Calculated properties

Within DFT (r2SCAN), neutral P_Sc (15-fold site) in Ni12P7Sc2 (P-6, #174) (cell size N_atoms = 42) is found to have a mean outward shift of the defect site's first shell of neighbours of 0.006 Å and a largest shift of a host atom of 0.155 Å.
Within PBEsol+DMFT, Y15RuO24 (R-3) is found to have a largest lasting moment of a d shell in the paramagnet of 0.985 μB and a largest instantaneous moment of a d shell of 1.384 μB.